First-principles data

Within B3LYP-D4/C-PCM with no outer waters, aqueous [Bi(C2H6O7P2)(H2O)6]⁺ (dodecahedral, singlet, ligand bound by 2 phosphoryl O, protonated at alcohol O and phosphoryl O ×2; ligand, in any protonation state: 1-hydroxyethane-1,1-diphosphonate) is found to have a shortest bond length from Bi to the ligand's phosphoryl O of 2.311 Å, a longest bond length from Bi to the ligand's phosphoryl O of 2.328 Å, a minimum Bi–O(H2O) bond distance of 2.507 Å and a longest Bi–OH2 bond length of 2.636 Å.